Simulation summary

| formula | space group | case | method | remark | result |
|---|---|---|---|---|---|
| isolated Mo(ads) at step B (triangular microfacet) of Al(111) | - | - | PBEsol | the adatom is metastable, as it's lower once it enters or rearranges the surface; functionals disagree on its spin | energy change on moving from the terrace to the foot of the step -1.570 eV |
| SrBi3 | No. 221 | cell and coordinates from the r²SCAN meta-GGA | r2SCAN + SOC + Boltzmann transport with a constant mean free path | not checked against measurements; without dispersion, so weakly bound layers or chains may lie too far apart | Δρ⊥/ρ0 (orbital, averaged over three axes, Bλ = 100 T·nm) 1.6 %; Δρ⊥/ρ0 (orbital, averaged over three axes, Bλ = 1000 T·nm) 33 %; orbital contribution to the longitudinal magnetoresistance at Bλ = 100 T nm, averaged over x, y and z 0.71 %; orbital contribution to the longitudinal magnetoresistance at Bλ = 1000 T nm, averaged over x, y and z 12 % |
| the gas-phase ligand exchange NiCl2 + Al(CH3)3 → Ni(CH3)Cl + Al(CH3)2Cl | - | - | ωB97X-D3(BJ) | - | ΔSr(T = 298 K, P = 1 bar) 27.7 J/(mol K); zero-point energy correction to the reaction enthalpy 0.0 kJ/mol |
| an isolated pair of neutral O and S atoms | - | lowest electronic state found, positive if the S end is positive | scalar-relativistic r2SCAN | - | permanent dipole moment (PDM) at R = 0.8 Å -1.58 D; permanent dipole moment (PDM) at R = 0.9 Å -1.23 D; permanent dipole moment (PDM) at R = 1 Å -0.71 D; permanent dipole moment (PDM) at R = 1.1 Å -0.15 D; permanent dipole moment (PDM) at R = 1.2 Å 0.39 D; permanent dipole moment (PDM) at R = 1.3 Å 0.84 D |
| Rh | Fm-3m | off-center B on Rh's site | r2SCAN | not checked against measurements | formation energy relative to the most stable B site 1.23 eV |
| gaseous Se(NH2)(NEtMe) | - | name: amido(ethylmethylamido)selenium | binary-encounter-Bethe (BEB) theory on Hartree-Fock orbitals with an ωB97M-V threshold | not checked against measurements | peak total electron-impact ionisation cross-section 16.9 Å²; peak position of the electron-impact ionization cross section 72 eV |
| ScPtP | Pnma | r2SCAN structure, axes b < a < c | HSE06 + Boltzmann transport with a constant mean free path | not checked against measurements; its Fermi surface is small, so slight doping could change this greatly | Δρ⊥/ρ0 (orbital, averaged over three axes, Bλ = 100 T·nm) 4.4 %; Δρ⊥/ρ0 (orbital, averaged over three axes, Bλ = 1000 T·nm) 180 %; orbital contribution to the longitudinal magnetoresistance at Bλ = 100 T nm, averaged over x, y and z 1.4 %; orbital contribution to the longitudinal magnetoresistance at Bλ = 1000 T nm, averaged over x, y and z 35 % |
| gaseous SiH(NMe2)2⁻ | - | singlet, anion of: bis(dimethylamido)hydridosilicon | ωB97X-D3(BJ) | - | Si(center)–H(ligand) distance 1.545 Å; Si(center)–N(ligand) distance 1.825 Å; angle H-Si-N 94 °; angle N-Si-N 107 ° |